Task: estimate the SevenNet-0 (machine-learned potential) result for Ni4Cu3 (R3).
Answer: formation energy per atom 0.0 eV per atom

Q: What does DFT (r2SCAN) give for K₂TaNbO₆ (R3m, rhombohedral)?
A: The formation energy per atom is -2.9 eV per atom.

Q: What does rMS-RPBEl give for HfNbSi₂C₄ (P3m1, trigonal)?
A: The formation energy per atom is 0.0 eV per atom.

Q: What does MACE-MPA-0 (machine-learned potential) give for Ti₃C₂ (R3̄c, rhombohedral)?
A: The formation energy per atom is -0.7 eV per atom.

Q: What does PET-OMAD-S (machine-learned potential) give for Pt₂CuAg₅ (I4/mmm, tetragonal)?
A: The formation energy per atom is 0.0 eV per atom.

Task: estimate the DFT (r2SCAN) result for YMoGe (P4/nmm).
Answer: formation energy per atom -0.6 eV per atom

Task: estimate the vdW-DF-cx result for VCo₂Zn (Fm3̄m, cubic).
Answer: formation energy per atom -0.2 eV per atom

Task: estimate the hybrid DFT (HSE06) result for BaSrFe2Rh2P4 (C222).
Answer: formation energy per atom -0.7 eV per atom

Task: estimate the DFT (LDA) result for Sc6Ga2N (Fm-3m) (remark: doubtful: it includes the strain energy of another functional's geometry).
Answer: formation energy per atom -0.9 eV per atom

Q: What does DFT (r2SCAN) give for KRbRuO₂Cl₄ (I4̄m2, tetragonal)?
A: The formation energy per atom is -1.4 eV per atom.

Q: What does hybrid DFT (HSE06) give for Fe₆GaGe (P4/mmm, tetragonal) (remark: doubtful: it relaxed to a cell whose proportions differ from the given one's by over 8%)?
A: The formation energy per atom is -0.1 eV per atom.

Q: What does PET-OMAD-S (machine-learned potential) give for lithium indium sulfide (LiInS₂) (Pmn2₁, orthorhombic)?
A: The formation energy per atom is -0.9 eV per atom.

Q: What does r²SCAN+SOC give for Hf2PtH2 (I4/mmm)?
A: The formation energy per atom is -0.7 eV per atom.

Q: What does PET-MAD-S 1.6+D3(BJ) (machine-learned potential) give for Ag₂HgSiS₂Se₂ (Fmm2, orthorhombic)?
A: The formation energy per atom is -0.4 eV per atom.

Task: estimate the PET-MAD-S 1.6 (machine-learned potential) result for La3AgAl3Ge2 (P-62m).
Answer: formation energy per atom -0.6 eV per atom

Task: estimate the hybrid DFT (HSE06) result for Hf₂IrCo₃ (R3̄m, rhombohedral) (remark: doubtful: the cells may be in different spin or electronic states, so their differences needn't come from the stated change).
Answer: formation energy per atom -0.5 eV per atom

Task: estimate the mBEEF result for LaCo₂Al (R3̄m, rhombohedral).
Answer: formation energy per atom -0.3 eV per atom

Q: What does r²SCAN+rVV10 give for CuGa2S4 (I-4) (remark: doubtful: it includes the strain energy of another functional's geometry)?
A: The formation energy per atom is -0.7 eV per atom.

Task: estimate the MACE-MPA-0 (machine-learned potential) result for BeCd4Se5 (I-4).
Answer: formation energy per atom -0.6 eV per atom

Task: estimate the hybrid DFT (HSE06) result for HfPtAu₂ (P4/mmm, tetragonal).
Answer: formation energy per atom -0.4 eV per atom

Task: estimate the WC result for Cd₅MgSSe₅ (R3, rhombohedral).
Answer: formation energy per atom -0.7 eV per atom

Task: estimate the DFT (PBEsol) result for Li₃Ag₃In₂Al₄Se₁₂ (I4̄, tetragonal).
Answer: formation energy per atom -0.7 eV per atom

Task: estimate the MACE-MPA-0 (machine-learned potential) result for Sn₃P₄ (P4̄3m, cubic).
Answer: formation energy per atom 0.1 eV per atom

Q: What does DFT (PBEsol) give for CuHf₂Bi₃ (P4̄m2, tetragonal)?
A: The formation energy per atom is -0.1 eV per atom.

Task: estimate the SevenNet-0 (machine-learned potential) result for PdRuF6 (R-3).
Answer: formation energy per atom -1.5 eV per atom

Task: estimate the hybrid DFT (HSE06) result for InSnSb (F4̄3m, cubic).
Answer: formation energy per atom 0.2 eV per atom

Task: estimate the DFT (r2SCAN) result for V₃MoS₅Se₃ (P3m1, trigonal) (remark: doubtful: it includes the strain energy of another functional's geometry).
Answer: formation energy per atom -0.9 eV per atom

Task: estimate the DFT (PBEsol) result for Ge₄Se₃S (Cm, monoclinic).
Answer: formation energy per atom -0.1 eV per atom

Task: estimate the hybrid DFT (HSE06) result for ZnTaVO₆ (P1, triclinic).
Answer: formation energy per atom -2.4 eV per atom

Task: estimate the RPA@r²SCAN result for Sc₂HfN₃ (Immm, orthorhombic).
Answer: formation energy per atom -2.0 eV per atom

Q: What does AM05 give for AuNi₃ (Pm3̄m, cubic)?
A: The formation energy per atom is 0.1 eV per atom.

Task: estimate the DFT (PBEsol) result for Sc₂In₃AlN₆ (Cmmm, orthorhombic).
Answer: formation energy per atom -0.7 eV per atom